Compound	Symmetry	System	Method	Result
SrCuRuGe₂	I4̄m2	-	HISS	DOS near EF (about ±0.2 eV) 0.467 states/eV per atom
Y₂HfO₃	I4/mmm	-	revTPSS	DOS near EF (about ±0.2 eV) 0.446 states/eV per atom
MgLaNi₂P₂	P3̄m1	-1.5% biaxial strain in (112̄0), no Poisson relaxation	r2SCAN meta-GGA	DOS near EF (about ±0.2 eV) 0.453 states/eV per atom; strain energy per atom 6.183 meV atom⁻¹; mean in-plane stress σ∥ (positive = tensile) -4.332 GPa
CuAl₇	P1̄	-	DFT-LDA	DOS near EF (about ±0.2 eV) 0.348 states/eV per atom
TaNiSi	F-43m	-2% biaxial strain in the (001) plane	DFT (PBEsol)	DOS near EF (about ±0.2 eV) 0.716 states/eV per atom; mean carrier speed at the Fermi energy 3.906 10⁵ m/s; ħω_p (directional average) 4.779 eV; intraband plasma frequency ωp (E ∥ ab) 4.889 eV; c-axis Drude plasma frequency 4.551 eV; directionally averaged resistivity–mean free path product 9.196 10⁻¹⁶ Ω m²
CaIrZn	Imma	-	r2SCAN meta-GGA	DOS near EF (about ±0.2 eV) 0.649 states/eV per atom; ħω_p (directional average) 3.754 eV; directionally averaged resistivity–mean free path product 15.54 10⁻¹⁶ Ω m²
WVC	P-3m1	-	HSE06 hybrid DFT	DOS near EF (about ±0.2 eV) 0.360 states/eV per atom
AgGaSn2	P4/mmm	-	HSE06 hybrid DFT	DOS near EF (about ±0.2 eV) 0.327 states/eV per atom; mean carrier speed at the Fermi energy 10.81 10⁵ m/s
CrIrSe	Cmcm	-	r2SCAN+D3(BJ)	DOS near EF (about ±0.2 eV) 0.406 states/eV per atom
Ru2Al2Ge	P-3m1	-	HSE06 hybrid DFT	DOS near EF (about ±0.2 eV) 0.406 states/eV per atom; Voigt–Reuss–Hill shear modulus 71.93 GPa; Hill-averaged Young's modulus 190.6 GPa; c11 289.3 GPa; c12 156.2 GPa; c13 104.3 GPa
IrB	P4/nmm	-	r2SCAN meta-GGA	DOS near EF (about ±0.2 eV) 0.290 states/eV per atom; mean carrier speed at the Fermi energy 5.829 10⁵ m/s; ħω_p (directional average) 5.218 eV; intraband plasma frequency ωp (E ∥ ab) 5.916 eV; c-axis Drude plasma frequency 3.421 eV; directionally averaged resistivity–mean free path product 11.65 10⁻¹⁶ Ω m²
Ti₂CuNi₃Al₂	P4̄m2	-	DFT-LDA	DOS near EF (about ±0.2 eV) 0.705 states/eV per atom